Computed values

DFT-PBEsol run on ZrCr6Ge6(10-11) (space group P6/mmm), 7.6-Å-thick slab (remark: doubtful) finished: density of states within about 0.2 eV of the Fermi level = 0.809 states/eV per atom, spin polarisation near the Fermi level = 0.80 %, largest spin moment on one atom = 0.904 μB
N12-SX run on SrCaSn, (110) thin film, thickness ≈ 11 Å, Pb substituted for the outermost Ca finished: ionization potential = 3.40 eV
DD-r²SCANH run on Sn3Br2I4 (space group P-3m1), neutral lithium at an interstitial site, 36-atom supercell (remark: doubtful) finished: net spin moment of the cell = 0.000 μB, largest spin moment on one atom = 0.040 μB
DFT-r2SCAN run on Ca2In3 (space group Fdd2), Mg substituting for In (site 1 of 2), 1 in 18 finished: substitution energy = 0.70 eV
DFT-HSE06 run on TiCoAl(100) (space group I4mm), 8.5-Å-thick slab finished: theoretical band gap = 0.00 eV
rVV10 run on BaP2O4H4 (space group Ccce), neutral barium vacancy, 44-atom simulation cell, with respect to the elemental phases finished: formation energy = 11.07 eV
SOGGA run on BaSb3 (space group C2/m), tin on the antimony site (3-fold site), site fraction 1/24 finished: substitution energy = 0.00 eV
DFT-PBEsol run on Mg2Zn3Se3Te2 (space group Cm) finished: theoretical widest gap near the Fermi level = 1.338 eV, theoretical gap between filled and empty levels = 1.338 eV